Simulation summary

In-doped wurtzite CdSe (P6₃mc) with In on 2.78% of the Cd sites (4.9×10²⁰ cm⁻³), ordered neutral dopants, r2SCAN+rVV10 lattice parameters of the pristine host, spin-orbit coupling neglected by TASK on r²SCAN geometries (remark: not checked against measurements) → E_F − E_CBM 0.838 eV
GaAlAs2:S (P-4m2, 6.25% of As sites, [S] = 1.4×10²¹ cm⁻³), chemically ordered alloy, periodic neutral impurities, r2SCAN lattice of the undoped host, spin-orbit coupling neglected by HSE06 on r²SCAN geometries (remark: not checked against measurements; the sampled k-points may miss some valleys) → E_F − E_CBM 0.482 eV
β-Ga2O3 (C2/m) with Re on 4.17% of the Ga sites (1.6×10²¹ cm⁻³), periodic array of neutral dopants, site beside 6 O, at the undoped r2SCAN lattice, site symmetry m, no spin-orbit coupling by LAK on r²SCAN geometries (remark: not checked against measurements; dopant states pin the Fermi level, so the carrier count is an estimate) → E_F − E_CBM 0.527 eV
GaN (P63mc) with Zr on 2.78% of the Ga sites (1.2×10²¹ cm⁻³), periodic array of neutral dopants, at the undoped r2SCAN lattice, no spin-orbit coupling by r²SCAN (remark: not checked against measurements) → Fermi level position above the CBM (pristine host, same electron density, compensating jellium) 1.343 eV
selenium-doped In2O3 (Ia-3) with [Se_In] = 1.9×10²¹ cm⁻³ (6.25% of that sublattice), periodic neutral impurity centers of point group 1, first coordination shell of 6 O, pristine r2SCAN lattice vectors, non-SOC calculation by LAK on r²SCAN geometries (remark: not checked against measurements; another form is close in energy, and other methods may prefer it) → E_F − E_CBM 1.264 eV
InSb:Sn (F-43m, N_Sn = 2.3×10²⁰ cm⁻³, 1.56% of In sites), ordered neutral dopants, r2SCAN+rVV10 lattice parameters of the pristine host, spin-orbit coupling neglected by TASK on r²SCAN geometries (remark: not checked against measurements) → height of the Fermi level above the conduction band bottom for rigid-band doping of the pure crystal to the same free-electron density 0.899 eV, density of states at the Fermi energy for a rigid-band model of the pristine host with equal electron density 1.9e+21 per eV per cm³
InGaZnO4 in the R3m structure with 11.1% Ta occupancy of the Zn positions (dopant density 1.4×10²¹ cm⁻³), gallium and zinc occupying different crystal layers, neutral dopant superlattice, r2SCAN cell parameters of the undoped host, site symmetry m (C_s), SOC excluded by TASK on r²SCAN geometries (remark: not checked against measurements; another form is close in energy, and other methods may prefer it) → height of the Fermi level above the conduction band bottom for rigid-band doping of the pure crystal to the same free-electron density 1.793 eV, density of states at the Fermi energy for a rigid-band model of the pristine host with equal electron density 3.1e+21 per eV per cm³
Si-substituted BP (F-43m, B-site dopant fraction 3.12%, dopant concentration 1.3×10²¹ cm⁻³), neutral dopants arranged periodically, fixed undoped r2SCAN cell, without spin-orbit interaction by HSE06 on r²SCAN geometries (remark: not checked against measurements) → E_F − E_CBM 0.303 eV
AlP:Te (F-43m, N_Te = 3.8×10²⁰ cm⁻³, 1.56% of P sites), neutral dopants arranged periodically, fixed undoped r2SCAN cell, without spin-orbit interaction by LAK on r²SCAN geometries (remark: not checked against measurements) → E_F − E_CBM 0.201 eV
InGaZnO4 (R3m) with [Tl_Zn] = 7.7×10²⁰ cm⁻³ (6.25% of all Zn sites), crystal with Ga and Zn in separate layers, periodic array of neutral dopants, at the undoped r2SCAN lattice, no spin-orbit coupling by LAK on r²SCAN geometries (remark: not checked against measurements; the Fermi level is uncertain) → E_F − E_CBM 0.815 eV
AlP (F-43m) with Te on 6.25% of the P sites (1.5×10²¹ cm⁻³), periodic array of neutral dopants, at the undoped r2SCAN lattice, no spin-orbit coupling by r²SCAN (remark: not checked against measurements) → Fermi level position above the CBM (pristine host, same electron density, compensating jellium) 0.521 eV
α-Ga2O3 (R-3c) with 1.56 % of the Ga atoms substituted by Hf, i.e. 6.5×10²⁰ Hf per cm³, neutral dopants arranged periodically, fixed undoped r2SCAN cell, without spin-orbit interaction by TASK on r²SCAN geometries (remark: not checked against measurements) → Fermi level position above the CBM (pristine host, same electron density, compensating jellium) 0.825 eV
Sb-substituted rutile GeO2 (P42/mnm) ([Sb] = 2.2×10²¹ cm⁻³, 6.25% of Ge sites), neutral dopants arranged periodically, fixed undoped r2SCAN cell, without spin-orbit interaction by HSE06 on r²SCAN geometries (remark: not checked against measurements) → E_F − E_CBM 1.555 eV
SnO2 (P42/mnm) with P on 2.08% of the Sn sites (5.7×10²⁰ cm⁻³), periodic array of neutral dopants, at the undoped r2SCAN lattice, no spin-orbit coupling by LAK on r²SCAN geometries (remark: not checked against measurements) → E_F − E_CBM 0.869 eV
MgZnO2 (Pmc21) with 6.25% of the Mg sites occupied by Ga (1.3×10²¹ cm⁻³), chemically ordered alloy, periodic neutral impurities, r2SCAN lattice of the undoped host, spin-orbit coupling neglected by HSE06 on r²SCAN geometries (remark: not checked against measurements) → height of the Fermi level above the conduction band bottom for rigid-band doping of the pure crystal to the same free-electron density 1.103 eV, density of states at the Fermi energy for a rigid-band model of the pristine host with equal electron density 2.2e+21 per eV per cm³
α-Ga2O3 (R-3c) with Cl on 2.08% of the O sites (1.3×10²¹ cm⁻³), periodic array of neutral dopants, at the undoped r2SCAN lattice, no spin-orbit coupling by HSE06 on r²SCAN geometries (remark: not checked against measurements) → Fermi level position above the CBM (pristine host, same electron density, compensating jellium) 1.335 eV